{"compound": "gas-phase dissociative electron attachment e⁻ + TiCpCl2 → TiCl2 + Cp⁻", "method": "PBE0-D3(BJ)//ωB97X-D3(BJ)", "remark": "not checked against measurements", "thermochemical threshold at 0 K [eV]": 2.27}
{"compound": "the gas-phase dissociative ionization e⁻ + CClI2 → CI2⁺ + Cl + 2 e⁻", "method": "ωB97M-V//ωB97X-D3(BJ)", "remark": "not checked against measurements", "thermochemical threshold at 0 K [eV]": 11.36}
{"compound": "the gas-phase dissociative electron attachment e⁻ + ZrCl2Br → ZrCl2 + Br⁻", "method": "ωB97M-V//ωB97X-D3(BJ)", "remark": "not checked against measurements", "thermochemical threshold at 0 K [eV]": 1.28}
{"compound": "gas-phase dissociative electron attachment e⁻ + HfCl3(OSiMe3) → HfCl2(OSiMe3) + Cl⁻", "method": "r2SCAN-D4//ωB97X-D3(BJ)", "remark": "not checked against measurements", "thermochemical threshold at 0 K [eV]": 1.74}
{"compound": "gas-phase negative ion formation via e⁻ + BBrI → BBr⁻ + I", "method": "B2GP-PLYP-D3(BJ)//ωB97X-D3(BJ)", "remark": "not checked against measurements", "thermochemical threshold at 0 K [eV]": 1.87}
{"compound": "gas-phase DEA reaction e⁻ + CF2ICF2I → CF2I⁻ + CF2I", "system": "parent molecule: tetrafluoro-1,2-diiodoethane", "method": "B2GP-PLYP-D3(BJ)//ωB97X-D3(BJ)", "remark": "not checked against measurements", "thermochemical threshold at 0 K [eV]": 1.18}
{"compound": "dipolar dissociation (DD) channel e⁻ + SbI3 → I⁻ + [SbI2]⁺ + e⁻ (gas phase)", "method": "PBE0-D3(BJ)//ωB97X-D3(BJ)", "remark": "not checked against measurements", "thermochemical threshold at 0 K [eV]": 6.92}
{"compound": "gas-phase dissociative electron attachment e⁻ + SiMe2(vinyl) → SiMe2 + C2H3⁻", "method": "CCSD(T)//ωB97X-D3(BJ)", "remark": "not checked against measurements", "thermochemical threshold at 0 K [eV]": 2.41}
{"compound": "the gas-phase dissociative electron attachment e⁻ + PGMEA → CH3CHOC(O)CH3 + CH2OMe⁻ (rearranged)", "system": "parent molecule: 1-methoxy-2-propyl acetate", "method": "r2SCAN-D4//ωB97X-D3(BJ)", "remark": "not checked against measurements", "thermochemical threshold at 0 K [eV]": 1.46}
{"compound": "the gas-phase ion-pair formation e⁻ + CoF(CO) → CoF⁻ + CO⁺ + e⁻", "method": "r2SCAN-D4//ωB97X-D3(BJ)", "remark": "not checked against measurements", "thermochemical threshold at 0 K [eV]": 14.78}
{"compound": "gas-phase dissociative electron attachment e⁻ + disilazane → NSi2H6⁻ + H", "method": "CCSD(T)//ωB97X-D3(BJ)", "remark": "not checked against measurements", "thermochemical threshold at 0 K [eV]": 1.67}
{"compound": "gas-phase ion-pair formation e⁻ + LaMe2(OH) → LaMe2⁺ + OH⁻ + e⁻", "method": "B2GP-PLYP-D3(BJ)//ωB97X-D3(BJ)", "remark": "not checked against measurements", "thermochemical threshold at 0 K [eV]": 8.75}
{"compound": "gas-phase reaction e + IO2 → IO + O⁺ + 2e", "method": "PBE0-D3(BJ)//ωB97X-D3(BJ)", "remark": "not checked against measurements", "thermochemical threshold at 0 K [eV]": 16.16}
{"compound": "gas-phase ion-pair formation e⁻ + MoMe6 → MoMe5⁺ (rearranged) + CH3⁻ + e⁻", "method": "B2GP-PLYP-D3(BJ)//ωB97X-D3(BJ)", "remark": "not checked against measurements", "thermochemical threshold at 0 K [eV]": 7.73}
{"compound": "the gas-phase dissociative electron attachment e⁻ + ReO3(NH2) → ReO3 + NH2⁻", "method": "r2SCAN-D4//ωB97X-D3(BJ)", "remark": "not checked against measurements", "thermochemical threshold at 0 K [eV]": 3.51}
{"compound": "gas-phase dissociative ionization e⁻ + SnH(OMe)2 → Sn(OMe)2 + H⁺ + 2 e⁻", "method": "CCSD(T)//ωB97X-D3(BJ)", "remark": "not checked against measurements", "thermochemical threshold at 0 K [eV]": 14.46}